optB86b-vdW gives a bilayer of α-In2Se3-type In2Te3 (fourfold side up) on α-In2Se3-type In2Te3 (fourfold side down) in AbBcA CaBbC stacking (site order: bottom to top, uppercase = anion) (remark: not checked against measurements; a layer's own planes slip at some shifts, so it may keep its form only by symmetry) an interlayer shear mode of rigid layers of 10.3 cm-1 and an interlayer breathing mode of rigid layers of 19.5 cm-1.
optB86b-vdW gives the AbbA CbbC-stacked GaSe-type Ga<sub>2</sub>SeTe bilayer, upper layer Te-Ga-Ga-Se and lower layer Se-Ga-Ga-Te from the bottom (site order: bottom to top, uppercase = anion) (remark: not checked against measurements) an interlayer shear mode of rigid layers of 12.4 cm-1 and an interlayer breathing mode of rigid layers of 21.9 cm-1.